Formula & Space group & Case & Functional & Density of states within about 0.4 eV of the Fermi energy [states/eV per atom] \\
\hline
ordered Hf$_{1.5}$Zr$_{0.5}$N & C2/m & $\mathrm{H_{i}}^{0}$ defect, periodic cell with 36 atoms & HSE06 & 0.462 \\